DFT results

compound; symmetry; system; functional; remark; result
gas-phase abstraction WH2Cp2 + H → WHCp2 + H2; -; -; r2SCAN-D4//ωB97X-D3(BJ); "the same calculation in ωB97M-V missed its lab check on transition metals' reaction enthalpies; strong spin-orbit coupling is left out"; enthalpy change from reactants to products at 298 K -127.8 kJ/mol
amorphous In-Ga-Zn-O (In:Ga:Zn = 1:3:2); -; "O atom (bonded to 1 In, 2 Ga and 1 Zn; 3.75 Å from the defect) at an O vacancy holding one H (charge -1; as H on metal; the missing O was bonded to 2 In, 1 Ga and 1 Zn; nearest metals In at 2.0 Å, In at 2.2 Å, Ga at 2.2 Å, Zn at 2.3 Å and Ga at 3.5 Å)"; LAK on r2SCAN geometries; "such values missed their lab check; a learned potential made the glass; metals trap two of the electrons, and in HSE06 such forms are almost never as stable as charge +1"; NQCC C_Q for ¹⁷O -2.26 MHz
3-atom molybdenum cluster supported on α-cristobalite SiO2(101) with Si-H groups at a coverage of 4.9 nm⁻²; -; putative global minimum, unreacted with the surface; r2SCAN+rVV10; "this method missed its lab check; rests on an intact structure that is metastable against reacting with the surface"; "energy released per atom when isolated adatoms aggregate into the cluster (positive if exothermic) 1.44 eV; E_(N−1) + E_1 − E_N (adsorbed clusters and isolated adatom) 1.77 eV; formation energy per atom relative to the bulk metal 4.31 eV; mean adsorption energy per atom relative to free atoms (positive = exothermic) 1.68 eV"
glassy AlN; -; reaction Al-N + NH3 → Al-NH2 + H-N of one molecule with one Al-N bond, arithmetic mean across 3 typical bonds; PBE0-D3(BJ) on r2SCAN+rVV10 geometries; "the same calculation in r2SCAN+rVV10 missed its lab check on reaction energies; a learned potential made the glass; the search is unsure in glasses with a metal; many such bonds gave no path; at some sites the attacked bond doesn't fully break; at some sites it includes a lasting rearrangement of the glass"; overall reaction energy from the free gas molecule and guest-free glass to the product (negative if downhill) 1.87 eV
4H-silicon carbide; -; defect pair of a S dopant on a C site and interstitial H, 4H polytype, charge +1, Cs symmetry, local vibrational mode: the highest of 3, mainly a stretch of Si-H; PBEsol at r2SCAN's lattice; -; harm. freq. 2057 cm⁻¹
amorphous In-Zn oxide (In:Zn = 5:1); -; "In atom (neighbours O at 2.03, 2.04, 2.15 and 2.17 Å; nearest metal In at 3.07 Å; 2.57 Å from the defect) at an O vacancy (charge +1; the missing O was bonded to 2 In and 1 Zn; nearest metals In at 1.6 Å, Zn at 2.1 Å, In at 2.5 Å, In at 2.6 Å and Zn at 2.7 Å)"; HSE06 on r2SCAN geometries; "not checked against measurements; a learned potential made the glass; it may ionize in a larger cell; this method's Ga and In couplings were 30 to 70% too small in two measured radicals; the isotropic part lacks core polarization; this form is never the stable one in HSE06"; "Fermi contact term for ¹¹⁵In 386 MHz; principal ¹¹⁵In hyperfine coupling constant of least magnitude 367 MHz; principal ¹¹⁵In hyperfine coupling constant of intermediate magnitude 373 MHz; largest-magnitude eigenvalue of the In-115 hyperfine matrix 417 MHz"
single Cl-for-Si substitution 3.5 Å beneath the terminating Ni layer of δ-Ni2Si(100); -; c > a > b cell setting; rev-vdW-DF2; metastable, as a structure with a displaced host atom lies lower; "Cl z-coordinate relative to the top atoms of the clean slab (positive towards vacuum) -2.92 angstrom; off-center displacement of Cl 0.66 angstrom; nearest-neighbor Cl–Ni distance 2.22 angstrom; Bader net atomic charge Q(Cl) -0.53 e; maximum host-atom displacement 0.63 angstrom"
acac_ad + CH3OH_ad → Hacac_ad + CH3O_ad on the (111) surface of Ir; -; Hacac: acetylacetone (enol), acac: acetylacetonate; r2SCAN+rVV10//rev-vdW-DF2; "the same calculation in rev-vdW-DF2 missed its lab check; the top lies below the separated reactants or products"; barrier height from the separately adsorbed reactants 0.07 eV
heavily Ge-doped GaN (P6₃mc) at a doping level of 6.1×10²⁰ cm⁻³ (1.39% of Ga replaced); -; neutral dopants arranged periodically, fixed undoped r2SCAN cell, without spin-orbit interaction; r2SCAN meta-GGA; not checked against measurements; "doping-induced valence band edge shift (aligned at the host cores) -0.031 eV; VBM spectral weight 99 %; percentage contribution of germanium to the valence band maximum (VBM) 0.1 %; shift of the conduction band minimum on doping, referenced to the host atomic cores -0.063 eV; conduction-band-edge spectral weight after doping 99 %; CBM weight on Ge 1.2 %"
rutile-type TiO2 with 3 Ce substituted for Ti per 8 formula units; -; one quasi-random cell, stress-free, space group C2, the ideal rutile cell's axes a ≤ b, single domain at 0 K and fixed strain; r2SCAN+rVV10 with PBEsol's Born charges and ε∞; "this method missed its lab check; the cell is polar, so this may be a frozen ferroelectric's response; undoped rutile TiO2 comes out much too soft"; "minimum principal static relative permittivity 30.0; principal static dielectric constant ε_2 (ε_1 ≤ ε_2 ≤ ε_3) 50.8; maximum static dielectric eigenvalue ε_max 55.9"
a-InZnO (In:Zn = 1:3); -; "O atom (neighbours Zn at 1.97 Å (which has 4 O), Zn at 2.00 Å (4 O), In at 2.08 Å (5 O), In at 2.37 Å (5 O); 2.54 Å from the defect) at an O vacancy holding two H (charge 0; as two H on metals; the missing O was bonded to 3 In and 1 Zn; nearest metals In at 2.1 Å, Zn at 2.1 Å, In at 2.2 Å, In at 2.6 Å and Zn at 2.9 Å)"; r2SCAN ΔSCF; "not checked against measurements; a learned potential made the glass"; XPS chemical shift ΔE_b of the O 1s level relative to its mean in the defect-free film 0.03 eV
wurtzite-type AlN with calcium substituted on 4.17% and titanium on 4.17% of the cation sites; -; 0 GPa, one Al44Ca2Ti2N48 quasirandom supercell, spatially uniform +P to −P switching through P6_3/mmc; r2SCAN+rVV10; not checked against measurements; "energy barrier for polarization reversal 202.5 meV per formula unit; ΔE between final and initial polarization states, E_final − E_initial, with dopants kept on their original sites 5.0 meV per formula unit; half of the polarisation reversal 2P_s along the c-axis 130.9 μC cm⁻²"
Si in place of one Sc atom 0.2 Å below the Al/Sc-terminated Al3Sc(111) surface; -; -; rev-vdW-DF2; -; "Si z-coordinate relative to the top atoms of the clean slab (positive towards vacuum) -0.14 angstrom; off-center displacement of Si 0.57 angstrom; nearest-neighbor Si–Al distance 2.56 angstrom; Bader net atomic charge Q(Si) -1.38 e; maximum host-atom displacement 0.18 angstrom"
gaseous RhF2(OH); -; name: difluoro(hydroxo)rhodium; PBE0-D3(BJ)//ωB97X-D3(BJ); -; ΔE_elec(singlet − triplet) 0.33 eV
InGaZnO4 (amorphous, quench rate = 3 K/ps); -; "O atom (bonded to 1 In, 1 Ga and 1 Zn; 3.84 Å from the defect) at interstitial H (charge -1; as a hydroxyl; nearest metals Ga at 2.4 Å, Zn at 2.5 Å, Zn at 2.6 Å, In at 2.7 Å and In at 2.8 Å)"; r2SCAN meta-GGA; "not checked against measurements; a learned potential made the glass; metals trap two of the electrons, and in HSE06 such forms are almost never as stable as charge +1; includes a lasting rearrangement of the glass; without the cell's charged background, about 0.2 eV higher per unit of positive charge; with the core hole its sign may differ"; "initial-state O 1s binding energy relative to the average for oxygen in the defect-free film -0.33 eV; O 1s binding energy shift in the initial-state approximation, relative to the same atom without the defect -0.10 eV"
free pair of neutral argon and gallium atoms; -; interaction energy as a fraction of the bare internuclear repulsion, lowest state identified; scalar-relativistic r2SCAN; not checked against measurements; "screening function Φ(R = 0.2 Å) 0.260; screening function Φ(R = 0.25 Å) 0.200; screening function Φ(R = 0.3 Å) 0.155; screening function Φ(R = 0.35 Å) 0.122; screening function Φ(R = 0.4 Å) 0.0990; screening function Φ(R = 0.45 Å) 0.0819"
the reaction N2H4* + F* → NH2NH* + HF* on Mo/N-terminated β-Mo2N(001); -; -; harmonic transition-state theory on optB88-vdW//rev-vdW-DF2; "the same calculation in rev-vdW-DF2 missed its lab check on barriers; a lower minimum lies just before the saddle"; "log10 of the forward rate constant in s⁻¹ at 200 °C, per site at unit coverages 2.2; log10 of the forward rate constant in s⁻¹ at 300 °C, per site at unit coverages 4.1; log10 of the forward rate constant in s⁻¹ at 400 °C, per site at unit coverages 5.5"
W at a Σ = 13 (31-40)[0001] symmetric tilt GB in hexagonal close-packed Ru; -; segregation site: most open Ru, boundary area per solute atom = 0.83 nm²; r2SCAN meta-GGA; this method missed its lab check; solute binding energy relative to a substitutional site in bulk Ru, negative if bound -0.28 eV
gas-phase dissociation MoCl4(OtBu)⁺ (rearranged) → MoCl4 + OtBu⁺ (rearranged); -; -; ωB97M-V//ωB97X-D3(BJ); not checked against measurements; D(0 K) 0.01 eV
tetragonal PbTiO3; P4mm; In on Pb's site; DD-RSH-CAM; "a further charge may be stable; this method missed its lab check"; "highest stable charge state 1 e; lowest stable defect charge state -1 e"
gaseous Hf(SiMe3)(OMe)3; -; name: trimethoxo(trimethylsilyl)hafnium; binary-encounter-Bethe (BEB) theory on Hartree-Fock orbitals with an ωB97M-V threshold; "not checked against measurements; Hartree-Fock's electronic state may differ from DFT's"; "Maxwellian electron-impact ionization rate coefficient at T_e = 2 eV 9.8e-16 m³/s; Maxwellian electron-impact ionization rate coefficient at T_e = 3 eV 6.5e-15 m³/s; Maxwellian electron-impact ionization rate coefficient at T_e = 5 eV 3.9e-14 m³/s; Maxwellian electron-impact ionization rate coefficient at T_e = 10 eV 2e-13 m³/s"
β-gallium(III) oxide; C2/m; defect pair of a C dopant on an O site and a C dopant on an O site, charge -2, at a 3-fold site of O, Ci but nearly C2h symmetry, local vibrational mode: the 2nd highest of 3, shared by the defect's C and C; r2SCAN meta-GGA; "its lab check passed, but had no case like this; may lie within the host's longitudinal optical band"; ¹²C→¹³C isotope shift of the harmonic frequency with both defect C atoms substituted -31.0 cm⁻¹
c-silicon; -; Ge–vacancy pair, net spin moment: 0 μB for charge +2, 1 μB for charge +1; DD-r2SCAN; -; "ΔQ in the one-dimensional configuration coordinate diagram (+2/+1) 2.20 amu^½ Å; largest shift in atomic position between the relaxed +2 and +1 charge states 0.20 angstrom"
gaseous SiH(OMe)2; -; name: hydridodimethoxosilicon; ωB97M-V without VV10//ωB97X-D3(BJ); not checked against measurements; mean static electronic polarisability 9.71 Å^3
a rearranged form of bare monoclinic HfO2(001), after replacing 5.7 O per nm² by S; -; 1.05 nm² cell; r2SCAN+rVV10; a rebuilt layer, which a real surface needn't reach; "valence band maximum of the slab's upper half relative to vacuum -7.12 eV; lowest unoccupied eigenvalue of the upper half of the slab, aligned to the vacuum level -4.38 eV"
rearranged hydroxyl-terminated (OH) hexagonal La2O3(0001) slab after HCl adsorption at 1.7 molecules nm⁻²; -; surface unit cell of 1.20 nm²; HSE06//r2SCAN+rVV10; a rebuilt layer, which a real surface needn't reach; ΔE_vac vs. the unmodified surface (referenced to the potential deep in the slab) 1.06 eV
planar-constrained hexagonal h-AlN with 16.7% of the cations replaced by B; -; fully relaxed, single Al40B8N48 SQS; r2SCAN+rVV10; -; "effective coordination number of aluminum 3.8; mean bond length around Al 1.887 angstrom; effective coordination number of boron 2.8; mean bond length around B 1.514 angstrom; effective coordination number of nitrogen 3.0; mean bond length around N 1.746 angstrom"
fluorinated (-111) surface of monoclinic ZrO2 with 18.0 F atoms per nm²; -; reaction Zr(acac)3* + F* + Sn(acac)2(g) → Zr(acac)4* + SnF(acac)(g) at a top Zr atom (originally bonded to already come out onto the surface, 6.4 Å from its site, and has 6 F), on a reconstructed surface, cell area 1.33 nm²; r2SCAN+rVV10; "not checked against measurements; a state may be metastable; crowded by its periodic images; includes a rearrangement of the surface; the surface has many rebuilt forms, and lower ones may exist; the surface is metastable, as it has a lower form"; ΔE_rxn for the ligand-uptake step 0.53 eV
amorphous Si3N4 surface with 4.3 NH2 nm⁻² and 4.3 NH nm⁻²; -; "reaction [C5H7O2]* + Hf(OiPr)4 → OiPr* + [C5H7O2]Hf(OiPr)3 (Hf(OiPr)4 = tetraisopropoxohafnium) at a full inhibitor layer of acetylacetone (enol) (bound by Hacac + NH2* → C5H7O2* + NH3; 3.4 per nm²), 1.16 nm² surface unit cell"; r2SCAN+rVV10; "not checked against measurements; crowded by its periodic images; from a constrained structure, not a true saddle; its edge-sharing tetrahedra may be unusually reactive; one patch of a glass that a learned potential made; the slab has a lower form"; activation barrier from the adsorbed state 5.57 eV
amorphous In-Ga-Zn-O (In:Ga:Zn = 1:1:2); -; O atom (bonded to 1 In, 1 Ga and 2 Zn at 1.88 to 2.12 Å), non-defective cell, melt-quench realization 2; r2SCAN with semicore states; "such values missed their lab check; a learned potential made the glass"; NQCC C_Q for ¹⁷O -2.54 MHz
orthorhombic La2Al3Ge4; Cmce; r2SCAN-relaxed structure, a < c < b; LAK + Boltzmann transport with a constant relaxation time; "the same calculation in r2SCAN missed its lab check on Hall coefficients for a constant mean free path; the mean Hall coefficient's sign depends on the scattering that is assumed; so anisotropic that a polycrystal's value can lie far from the mean"; "ordinary R_H (B ∥ a, B → 0, 295 K) -1.09 ×10⁻¹⁰ m³/C; ordinary Hall effect (OHE) coefficient in a weak b-axis magnetic field at 295 K (negative for electrons) 6.33 ×10⁻¹⁰ m³/C; low-field ordinary Hall coefficient R_H at 295 K for B ∥ c -2.49 ×10⁻¹⁰ m³/C; 295 K ordinary Hall coeff. (low field, avg. over directions, − for electrons, + for holes) 0.918 ×10⁻¹⁰ m³/C"
tetragonal tungsten disilicide (WSi2); I4/mmm; substitutional H (H_Si) in the off-centre configuration; r2SCAN + defect scattering theory; "not checked against measurements; only the initial slope, as a whole at.% may add far less; may not be converged with the cell's size"; "direction-averaged residual resistivity per atomic percent in the dilute limit 97.3 μΩ cm per at.%; Δρ_0,a/c in the dilute limit 98.4 μΩ cm per at.%; c-axis residual resistivity per atomic percent in the dilute limit 95.1 μΩ cm per at.%"